Simulation summary

With PET-OMAD-S (machine-learned potential), we obtain for RuAl$_{6}$Si$_{2}$ (P$\bar{6}$2m) (remark: without LO-TO splitting) a highest zone-center phonon frequency of 368 cm-1.
With DFT (PBEsol), we obtain for YTi$_{2}$Ga$_{2}$ (I4/mmm) (remark: without LO-TO splitting) a highest zone-center phonon frequency of 254 cm-1.